amorphous Ga-Zn-O with Ga:Zn = 2:1, Ga atom (with a share of the trapped electrons; neighbours O at 1.87, 1.92 and 1.93 Å; nearest metal Ga at 2.52 Å; 1.55 Å from the defect) at an O vacancy (charge 0; the missing O was bonded to 2 Ga and 1 Zn; nearest metals Ga at 1.5 Å, Ga at 1.6 Å, Zn at 2.4 Å, Zn at 3.1 Å and Ga at 3.2 Å)
functional: r2SCAN
remark: such values missed their lab check; a learned potential made the glass
C_Q(⁷¹Ga): -17.5 MHz
EFG tensor asymmetry: 0.79

amorphous In-Ga oxide (In:Ga = 1:5), Ga atom (bonded to 4 O; to 5 O without the defect; 2.87 Å from the defect) at interstitial H (charge -1; as a hydroxyl; nearest metals Ga at 2.3 Å, Ga at 2.5 Å, Ga at 2.6 Å, Ga at 2.7 Å and Ga at 2.9 Å)
functional: r2SCAN
remark: such values missed their lab check; a learned potential made the glass; metals trap two of the electrons, and in HSE06 such forms are almost never as stable as charge +1; includes a lasting rearrangement of the glass; the sign means little, as η is near 1
C_Q(⁷¹Ga): 9.6 MHz
EFG tensor asymmetry: 0.97

amorphous Ga-Zn-O with Ga:Zn = 5:1, Ga atom (bonded to 4 O; 2.93 Å from the defect) at an O vacancy holding two H (charge +2; as one H on metal and a hydroxyl; the missing O was bonded to 3 Ga; nearest metals Ga at 1.9 Å, Ga at 2.0 Å, Ga at 2.1 Å, Zn at 3.0 Å and Ga at 3.1 Å)
functional: r2SCAN
remark: such values missed their lab check; a learned potential made the glass
C_Q(⁷¹Ga): 22.6 MHz
EFG tensor asymmetry: 0.26